Computed values

At the harmonic transition-state theory on rev-vdW-DF2 level, AlClI3(ads) → AlI3(ads) + Cl(ads) on Al/Cu-terminated η2-CuAl(001) in the b < c < a axis setting (remark: this method missed its lab check on barriers) shows a lg(k_fwd/s⁻¹) at 200 °C of 12.2, a lg(k_fwd/s⁻¹) at 300 °C of 12.3, a lg(k_fwd/s⁻¹) at 400 °C of 12.3 and a log10(k_rev/s⁻¹) at 300 °C, per site at unit coverages of 11.7.

According to harmonic transition-state theory on optB88-vdW//rev-vdW-DF2, Al(CH3CH(CH2)CH3)2F(ad) → Al(CH3CH(CH2)CH3)2(ad) + F(ad) on Ni2Al3(10-11) (Al-terminated) (remark: the same calculation in rev-vdW-DF2 missed its lab check on barriers) has a lg(k_fwd/s⁻¹) at 200 °C of 6.5, a lg(k_fwd/s⁻¹) at 300 °C of 7.6, a lg(k_fwd/s⁻¹) at 400 °C of 8.5, a log10(k_rev/s⁻¹) at 300 °C, per site at unit coverages of 9.7 and a log10 of the reactive sticking probability at 300 °C of 0.0.

According to harmonic transition-state theory on r2SCAN+rVV10//rev-vdW-DF2, the reaction CoH(PF3)4* → Co(PF3)4* + H* on Co/Si-terminated CoSi(100) precovered with 14.1 Si per nm² (1.56 nm² cell) (remark: the same calculation in rev-vdW-DF2 missed its lab check on clean surfaces' barriers; the surface itself rearranges; the slab's lower magnetic state isn't used; may be too fast, as any rise to the separated fragments isn't counted) has a lg(k_fwd/s⁻¹) at 200 °C of 10.3, a lg(k_fwd/s⁻¹) at 300 °C of 10.8, a lg(k_fwd/s⁻¹) at 400 °C of 11.2 and a log10 of the reactive sticking probability at 300 °C of -1.1.

At the harmonic transition-state theory on RPBE//rev-vdW-DF2 level, Al(CH3)3* → Al(CH3)2* + CH3* on the (111) face of Al3Sc, Al/Sc-terminated, with 5.2 I nm⁻² preadsorbed (1.16 nm² cell) (remark: the layer rearranges into a higher form than its reference, and a lower one may exist; the reactant is unbound in this method, so this means little) shows a lg(k_fwd/s⁻¹) at 200 °C of -1.1, a lg(k_fwd/s⁻¹) at 300 °C of 1.0 and a lg(k_fwd/s⁻¹) at 400 °C of 2.5.

According to harmonic transition-state theory on rev-vdW-DF2, CH3CH(CH3)OH* → CH3CH(CH3)O* + H* on Ir(111) already carrying 7.8 × 10¹⁴ CO/cm² (1.03 nm² cell) (remark: this method missed its lab check on clean surfaces' barriers; the layer rearranges into a higher form than its reference, and a lower one may exist; may be too fast, as any rise to the separated fragments isn't counted) has a lg(k_fwd/s⁻¹) at 200 °C of 6.1, a lg(k_fwd/s⁻¹) at 300 °C of 7.2 and a lg(k_fwd/s⁻¹) at 400 °C of 8.0.

At the harmonic transition-state theory on RPBE//rev-vdW-DF2 level, the reaction CH3OH* → CH3O* + H* on Al/Ru-terminated RuAl(110) shows a lg(k_fwd/s⁻¹) at 200 °C of 8.2, a lg(k_fwd/s⁻¹) at 300 °C of 9.1, a lg(k_fwd/s⁻¹) at 400 °C of 9.8, a log10(k_rev/s⁻¹) at 300 °C, per site at unit coverages of 2.6 and a log10 of the reactive sticking probability at 300 °C of -6.0.

According to harmonic transition-state theory on RPBE//rev-vdW-DF2, Si2H6* dissociation to 2 SiH3* on Mo(321) pre-covered with 10.8 F atoms/nm² (1.11 nm² cell) (remark: an adsorbate has partly split; an adsorbed state may be short-lived; it may split as it lands; the layer rearranges into a higher form than its reference, and a lower one may exist; the barrier may be too low, as DFT didn't follow the whole path; the reactant is unbound in this method, so this means little) has a lg(k_fwd/s⁻¹) at 200 °C of 4.8, a lg(k_fwd/s⁻¹) at 300 °C of 6.3 and a lg(k_fwd/s⁻¹) at 400 °C of 7.3.

According to harmonic transition-state theory on optB88-vdW//rev-vdW-DF2, scission of surface-bound CH2CNCH into surface-bound CH2CN and CH on the Co/Si termination of CoSi2(110) (remark: the same calculation in rev-vdW-DF2 missed its lab check on barriers) has a lg(k_fwd/s⁻¹) at 200 °C of 2.5, a lg(k_fwd/s⁻¹) at 300 °C of 4.4, a lg(k_fwd/s⁻¹) at 400 °C of 5.8 and a log10(k_rev/s⁻¹) at 300 °C, per site at unit coverages of 3.2.